formula	case	method	remark	electric quadrupole interaction constant C_Q(⁶⁷Zn) [MHz]
InGaZnO4 in a low-density amorphous state at 5.24 g/cm³	Zn atom (bonded to 4 O at 1.89 to 2.10 Å), quenched structure 3, no defects	HSE06 on r²SCAN geometries	such values missed their lab check; a learned potential made the glass	24.7